DFT results

When hexagonal MnSb (nonmagnetic calculation) is calculated with AM05 (remark: doubtful: it includes the strain energy of another functional's geometry), the energy relative to the FM-initialized state is 138.3 meV per Mn atom.
We ran HSEsol on orthorhombic sodium manganese oxide (Na<sub>5</sub>MnO<sub>4</sub>) (Pmn2<sub>1</sub>, No. 31) (nonmagnetic calculation) (remark: doubtful: it includes the strain energy of another functional's geometry) and found that its energy relative to the FM-initialized state is 2500 meV per Mn atom.